Calculations on orthorhombic CsBeScSe3 (space group Cmcm) with r²SCAN+rVV10 yield a density-of-states mass of conduction electrons of 2.1 m₀, a NC (300 K) of 7.8e+19 cm^-3, an energy of the next conduction band above the lowest one of 0.11 eV, a hole eff. mass of 0.55 m₀, a mdh* of 1.1 m₀ and a NV (300 K) of 2.9e+19 cm^-3. With DFT-r2SCAN, we obtain for monoclinic Ba3Sb2(PO4)4 (space group C2/c) a number of electrons in occupied 3p states per P atom of 1.1, a normalized first moment of the occupied P 3p projected density of states about the VBM of -4.96 eV, a number of electrons in occupied 2p states per O atom of 5.1 and a normalized first moment of the occupied O 2p projected density of states about the VBM of -2.84 eV.